| Formula | Space group | Theory | Real part ε1 of the complex permittivity for 633 nm light | Imaginary part of the dielectric function at 633 nm |
|---|---|---|---|---|
| orthorhombic Al3Cu2La3 | Cmcm | r2SCAN meta-GGA | -1.7 | 23 |
| orthorhombic Au6ScY | Pmm2 | r2SCAN meta-GGA | -5.6 | 14 |
| tetragonal Ag2AlAu4Sr2 | I4/mmm | r2SCAN meta-GGA | -8.8 | 14 |
| monoclinic AlGa6Pd | C2/m | r2SCAN meta-GGA | -18 | 38 |
| tetragonal Th2Zn | I4/mcm | r2SCAN meta-GGA | -25 | 30 |
| orthorhombic PRuTa | Pnma | r2SCAN meta-GGA | 10 | 30 |
| Sr2AgN | Cmcm | r2SCAN meta-GGA | 1.7 | 14 |
| Sr2Ag3ZnAl4 | P-4m2 | r2SCAN meta-GGA | -11 | 17 |
| Pd5InAs | P4/mmm | r2SCAN meta-GGA | -7.7 | 28 |
| tetragonal MgPt5Zn2 | I4/mmm | r2SCAN meta-GGA | -4.7 | 31 |
| NiRhCuSn | F-43m | r2SCAN meta-GGA | -1.0 | 13 |
| Y2PdCu2 | C2/m | r2SCAN meta-GGA | -7.0 | 13 |
| hexagonal AuBaSb | P6_3/mmc | r2SCAN+rVV10 | 16 | 24 |
| orthorhombic Ni2Sc2Sn | Immm | r2SCAN meta-GGA | 1.9 | 21 |
| tetragonal Al4Pd3PtY2 | P-4m2 | r2SCAN meta-GGA | -11 | 8.9 |
| orthorhombic AgAu3Sr4 | Pmm2 | r2SCAN meta-GGA | -5.4 | 7.7 |
| trigonal Ga2LaMgZn2 | P-3m1 | r2SCAN meta-GGA | 4.0 | 28 |
| cubic F6Fr3Zn | Fm-3m | r2SCAN meta-GGA | 1.8 | 0.08 |
| rhombohedral BiGaSn2 | R3m | r2SCAN+rVV10 | -21 | 23 |
| hexagonal As4Pd6Sr | P-6m2 | r2SCAN meta-GGA | -5.0 | 12 |
| SrPdPtSi2 | I-4m2 | r2SCAN meta-GGA | -7.3 | 10 |
| tetragonal MnRh5Ti4 | P4/mmm | r2SCAN meta-GGA | 5.9 | 18 |
| cubic Cu2NNb3 | P4_132 | r2SCAN meta-GGA | 2.5 | 25 |
| rhombohedral Se8SnZr4 | R-3m | r2SCAN+rVV10 | 13 | 7.6 |